First-principles data

DFT-PBEsol gives Y3Ru2Ga (P4/mmm) a mean density of states in a window of roughly ±0.2 eV centred on EF of 0.519 states/eV per atom, a modulus of rigidity (Hill average) of 43.55 GPa, a polycrystalline Young's modulus (Hill) of 114.1 GPa, a second-order elastic constant C11 of 172.4 GPa, a second-order elastic constant C12 of 72.57 GPa and a second-order elastic constant C13 of 70.92 GPa.

DFT-r2SCAN predicts that In2Ga2Sb3As (P3m1) (+3% biaxial strain in the (0001) plane) has a mean density of states in a window of roughly ±0.2 eV centred on EF of 0.066 states/eV per atom, an energy relative to the unstrained structure of 17.03 meV/atom and an average of the two in-plane principal stresses (tension taken as positive) of 2.829 GPa.

DFT-r2SCAN gives the Y-Zr-Al compound Y₂ZrAl₆ (P6/mmm) (in the Sc₂ZrAl₆ lattice) a mean density of states in a window of roughly ±0.2 eV centred on EF of 0.287 states/eV per atom.

SCAN+rVV10 predicts that the Mg-Nb-Pt compound MgNbPt₂ (P4/mmm) has a mean density of states in a window of roughly ±0.2 eV centred on EF of 0.338 states/eV per atom and a mean Fermi velocity ⟨vF⟩ of 6.603 10⁵ m/s.

r2SCAN+SOC predicts that EuGe2-type BaSi₂ (under +3.6% shear between [0001] and [1-100]) has a mean density of states in a window of roughly ±0.2 eV centred on EF of 0.281 states/eV per atom, a mean Fermi velocity ⟨vF⟩ of 5.685 10⁵ m/s, an energy relative to the unstrained structure of 5.216 meV/atom and a τ_shear of 1.788 GPa.

DFT-HSE06 gives Pt₃GeSi₂ (Cm) (in the Pt₃PdSi₂ lattice) a mean density of states in a window of roughly ±0.2 eV centred on EF of 0.284 states/eV per atom.

DFT-PBEsol gives the Ta-Nb-Cr-Mo compound TaNb₂Cr₂Mo (Cmmm) a mean density of states in a window of roughly ±0.2 eV centred on EF of 0.771 states/eV per atom, a modulus of rigidity (Hill average) of 79.36 GPa, a polycrystalline Young's modulus (Hill) of 212.9 GPa, a polycrystalline Poisson's ratio ν (Hill average) of 0.341, a speed of sound (longitudinal, polycrystalline) of 5.627 km/s and a transverse wave speed cT in a polycrystalline solid of 2.763 km/s.

DFT-r2SCAN gives FeLuNO (P4/mmm) (remark: doubtful: the run may have ended in a false, metastable or unconverged electronic or spin state) a mean density of states in a window of roughly ±0.2 eV centred on EF of 0.399 states/eV per atom, a mean Fermi velocity ⟨vF⟩ of 1.846 10⁵ m/s and a spin polarization near EF of -99.66 %.